WMo2O6 (P42/mnm)
functional: Boltzmann equation in r2SCAN
remark: without scattering by electrons or spins
ratio of the best direction's lattice thermal conductivity to the worst's at 300 K by the Boltzmann equation in r2SCAN: 1.58
lattice thermal conductivity in its worst direction at 300 K by the Boltzmann equation in r2SCAN: 4.19 W/(m K)
mean lattice thermal conductivity in r2SCAN at 300 K: 5.81 W/(m K)

Li$_{2}$InAlSe$_{4}$ (I$\bar{4}$, #82)
functional: r2SCAN+rVV10
energy of formation: -1.14 eV/atom

Ru2Al3 (P-3m1)
functional: r2SCAN meta-GGA
energy of formation: -0.49 eV/atom

YScO3 (Pnma)
functional: r2SCAN, at 300 K with vibrations
volume at 300 K with vibrations by r2SCAN: 12.38 Å³ per atom

rock salt ScSe (Fm$\bar{3}$m, #225)
functional: DFT (PBEsol)
phonon-limited resistivity at 300 K along the best direction: 40.73 μΩ cm
ratio of the highest to the lowest resistivity by direction: 1.00
phonon-limited resistivity at 77 K by Ziman's formula: 7.93 μΩ cm
rise of the phonon-limited resistivity with temperature at 300 K: 0.349 % per K
Drude lifetime of the electrons at 300 K: 3.2 fs
plasma energy in PBEsol: 6.11 eV

BiAsO$_{4}$ (I4$_{1}$/a, #88)
functional: r2SCAN meta-GGA
lattice thermal conductivity along a at 300 K by the Boltzmann equation in r2SCAN: 2.91 W/(m K)
lattice thermal conductivity along b at 300 K by the Boltzmann equation in r2SCAN: 2.91 W/(m K)
lattice thermal conductivity along c at 300 K by the Boltzmann equation in r2SCAN: 2.01 W/(m K)
free path beyond which half of the heat is carried at 300 K by the Boltzmann equation in r2SCAN: 5.5 nm
mean lattice thermal conductivity with one isotope of each element at 300 K by the Boltzmann equation in r2SCAN: 2.61 W/(m K)
share of the heat-carrying phonons' scattering that is by four-phonon collisions at 300 K by the Boltzmann equation in r2SCAN: 10.3 %

corundum-type Lu$_{2}$S$_{3}$
functional: PBE0
net moment: 0.00 μB/atom

double perovskite La$_{2}$MgGeO$_{6}$
functional: r2SCAN meta-GGA
density: 6.66 g/cm³
energy above competing phases: -22 meV/atom
cohesive energy: 6.17 eV/atom

Lu$_{2}$UO$_{6}$ (Immm, #71)
functional: r2SCAN's bands fitted to HSE06's (with spin-orbit coupling)
band gap of the bands used, in HSE06 with spin-orbit coupling: 2.70 eV

Hf$_{3}$Al$_{2}$(111) (P4$_{2}$/mnm, #136)
functional: r2SCAN meta-GGA
surface energy: 2.05 J/m2

Sb$_{8}$Te$_{9}$ (R$\bar{3}$m, #166)
functional: r2SCAN+D4
energy of formation: -0.11 eV/atom

BaPdS2 (Cmcm)
functional: HSE06+D3
volume: 24.3 Å³/atom

1T'-TaTe$_{2}$
functional: r2SCAN+rVV10
plasma frequency along a: 1.44 eV
plasma frequency along b: 3.42 eV
plasma frequency along c: 1.46 eV
highest plasma frequency of any direction: 3.42 eV

Mg$_{3}$TeSe$_{2}$(010) (Cc, #9)
functional: r2SCAN+rVV10
surface energy: 0.54 J/m2

InAsTe (Pnma, #62)
functional: HSE06 hybrid DFT
computed band gap: 0.72 eV

Sc2O3 (R-3c)
functional: derived from AMSET without the carriers' screening of phonons (r2SCAN's bands fitted to HSE06's, with spin-orbit coupling), and from the phonons' Boltzmann equation (r2SCAN)
peak figure of merit with holes at 600 K for the lattice scaled from 300 K: 0.0416

Al2SiTe (I-42d)
functional: r2SCAN meta-GGA
volume: 26.4 Å³/atom

Ga5As3Se3 (Cm), (110) surface
functional: r2SCAN meta-GGA
remark: may be polar
surface energy: 0.66 J/m2

Ti$_{3}$Mn$_{2}$In (P4/mmm, #123)
functional: r2SCAN meta-GGA
energy of formation: -0.17 eV/atom

HgCdTeS (I2$_{1}$2$_{1}$2$_{1}$, #24)
functional: r2SCAN+rVV10
energy of formation: -0.40 eV/atom

Ta7Mo (P4/mmm)
functional: r2SCAN+rVV10
bulk modulus: 214 GPa

diopside (CaMgSi$_{2}$O$_{6}$), (010) surface plane
functional: r2SCAN meta-GGA
surface energy: 1.12 J/m2

BaAu2S2 (I41/amd)
functional: PBEsol, with the gap widened to HSE06's
electronic permittivity with the gap widened to HSE06's: 5.5
static permittivity with the gap widened to HSE06's: 13.8

CuV$_{5}$O$_{12}$ (C2, #5)
functional: r2SCAN+U
bulk modulus: 67 GPa